Simulation summary

| Formula | Case | Method | Remark | Initial-state Ga 1s core-level shift (CLS) from the mean Ga binding energy in the defect-free film [eV] | Ga 1s binding energy shift without final-state effects, relative to the same atom in the absence of the defect [eV] |
|---|---|---|---|---|---|
| amorphous In-Ga oxide (In:Ga = 1:5) | Ga atom (neighbours O at 1.90, 1.91, 1.93 and 1.94 Å; H at 1.71 Å; nearest metal Ga at 2.84 Å; 1.71 Å from the defect) at an O vacancy with one H 2.9 Å away (charge -1; as H on metal; the missing O was bonded to 4 Ga; the metals nearest to the vacant site are Ga at 1.4 Å, Ga at 1.5 Å, Ga at 2.4 Å, Ga at 3.5 Å and Ga at 3.8 Å) | DFT (r2SCAN) | not checked against measurements; a learned potential made the glass; metals trap two of the electrons, and in HSE06 such forms are almost never as stable as charge +1; without the cell's charged background, about 0.2 eV higher per unit of positive charge; with the core hole its sign may differ | 0.05 | -0.37 |